Calculated properties

PBEsol run on tetragonal CaMnCoP2 [I-4m2, tetragonal] finished: lattice constant a = 3.796 Å, lattice constant c = 9.733 Å, density = 5.114 g/cm³, mean distance to the nearest neighbour = 2.355 Å, shortest distance between two atoms = 2.195 Å
SevenNet-0 (machine-learned potential) run on rhombohedral Ge5SSe2Te2 [R3m, rhombohedral] finished: volume = 25.8 Å³ per atom
PBEsol run on monoclinic CoCu4 [C2/m, monoclinic], (100) facet, d_slab = 11.0 Å finished: mean distance to the nearest neighbour = 2.460 Å, distance between the film's outermost nuclei = 10.03 Å, shortest distance between two atoms = 2.443 Å
LAK run on LaLuTa2O8 [P2] (remark: doubtful: it includes the strain energy of another functional's geometry) finished: formation energy = -3.61 eV per atom
PBEsol run on zinc-blende tin carbide, (110) facet, H-passivated thin film, t = 3.6 Å finished: ionization potential = 4.99 eV
PBE run on monoclinic Ti3GaAl2 [P2/m, monoclinic] finished: lattice constant a = 4.920 Å, lattice constant b = 2.824 Å, lattice constant c = 6.929 Å, density = 4.611 g/cm³, mean distance to the nearest neighbour = 2.805 Å, β of the conventional cell = 90.61 °
r2SCAN run on cubic Na5C3N6 [Im-3m, cubic], substitutional phosphorus impurity at the carbon site (P_{C}), site fraction 1/6 (remark: doubtful: it includes the strain energy of another functional's geometry) finished: substitution energy = 0.90 eV
PET-OMAD-S (machine-learned potential) run on orthorhombic ZrTaMo2Si8 [C222, orthorhombic] finished: formation energy = -0.54 eV per atom
PBE run on orthorhombic MgZnF4 [Cmmm, orthorhombic], -2% biaxial strain in the (001) plane, {001} in the parent tetragonal cell finished: lattice constant a = 6.568 Å, lattice constant b = 6.591 Å, lattice constant c = 3.186 Å
PBEsol run on A-type scandium oxide, (0001) facet, d_slab = 5.6 Å finished: computed smallest direct gap = 3.921 eV [experiment: bulk Sc2O3 (Ia-3): band gap = 6.0 eV (approximate)]
PBEsol+D3(BJ) run on rhombohedral Al2CS [R3m, rhombohedral], (11-20) facet, d_slab = 8.7 Å finished: ionization potential = 4.64 eV
r2SCAN run on Ti4FeCo5Ga2 [Amm2] (remark: doubtful) finished: computed band gap = 0.00 eV
HSE06@PBE run on monoclinic MgCdZn2O4 [Pm, monoclinic] finished: computed widest gap near the Fermi level = 2.321 eV, computed gap between filled and empty levels = 2.321 eV
PBEsol run on tetragonal ZrTiO4 (zirconium titanate) [I-4m2, tetragonal], substitutional indium impurity at the titanium site (In_{Ti}), site fraction 1/5 (remark: doubtful: it includes the strain energy of another functional's geometry) finished: substitution energy = 6.97 eV
RPBE run on HfO2 [P42/nmc], (100) surface, 5.3 Å film finished: electron affinity = 1.88 eV [experiment: HfO2 (phase not stated): electron affinity = 2.7 eV]
PBEsol run on hexagonal close-packed palladium, (10-10) facet, d_slab = 14.1 Å finished: work function = 5.34 eV [experiment: Pd (Fm-3m): work function = 4.96 eV (298 K, photoelectric)]
PBEsol run on tetragonal AgCuIn4 [I422, tetragonal] finished: density of states within about 0.4 eV of the Fermi level = 0.348 states/eV per atom
PBE run on hexagonal ZrWC2 [P-6m2, hexagonal], (11-20) facet, d_slab = 9.3 Å (remark: doubtful: it includes the strain energy of another functional's geometry) finished: surface energy = 3.23 J/m²
PET-OMat-S+D3(BJ) (machine-learned potential) run on trigonal HfSn2S5Se [P3m1, trigonal], substitutional phosphorus impurity at the selenium site (P_{Se}), site fraction 1/4 finished: substitution energy = 1.67 eV
r2SCAN run on orthorhombic K2Au2GeSe4 [Fddd, orthorhombic], (010) facet, d_slab = 14.0 Å finished: ionization potential = 5.40 eV
PET-OMat-S (machine-learned potential) run on stishovite (SiO2) [P42/mnm], (110) surface, 11.9 Å film finished: surface energy = 1.05 J/m² [experiment: SiO2 (phase not stated): mean surface energy = 0.307 J/m² (silica)]
PBEsol run on monoclinic Sn3SeTe2 [C2/m, monoclinic], (010) facet, d_slab = 6.6 Å finished: work function = 4.20 eV
PET-MAD-S 1.6 (machine-learned potential) run on ZnSnAsSb [R3m], (11-20) surface, 8.5 Å film finished: surface energy = 0.57 J/m²
rigid-ion Morse (force field) run on orthorhombic CaZn3O4 [Amm2, orthorhombic], (010) facet, d_slab = 11.8 Å (remark: doubtful: the cells may differ in a second way, such as a distortion that only some of them made, so their differences needn't come from the stated change) finished: surface energy = 0.80 J/m²
PBE run on tetragonal YScN2 [P4/mmm, tetragonal], (110) facet, d_slab = 4.7 Å (remark: doubtful: it includes the strain energy of another functional's geometry) finished: surface energy = 0.86 J/m²
PBEsol run on monoclinic Cd2AsP3 [C2, monoclinic] finished: transverse speed of sound in a polycrystal = 2.309 km/s, elastic Debye temperature = 271.9 K
PBE run on GaSb, (11-20) film, about 8 Å thick, with As for the outermost Sb finished: computed smallest direct gap = 1.343 eV
PBE+D3(BJ) run on monoclinic Bi3SbSe2Te4 [Cm, monoclinic], neutral missing selenium atom (V_{Se}) (site 2 of 2), 30-atom host supercell, chemical potentials taken from the elemental phases finished: formation energy = 1.75 eV
PBE run on rhombohedral AlCl3 (aluminum chloride) [R-3c, rhombohedral] finished: lattice constant a = 6.036 Å, lattice constant c = 16.07 Å
PBE run on orthorhombic Rb2SnBr3I3 [Fmm2, orthorhombic] (remark: doubtful: it includes the strain energy of another functional's geometry) finished: formation energy = -1.13 eV per atom
PBEsol run on trigonal CdMnTe2 [P-3m1, trigonal], (11-20) facet, d_slab = 6.1 Å finished: net magnetic moment = 1.12 μB per atom
MACE-MPA-0 (machine-learned potential) run on stannite-type copper cobalt tin sulfide, neutral cobalt on the copper site (Co_{Cu}), 32-atom host supercell, chemical potentials taken from the elemental phases finished: formation energy = 0.39 eV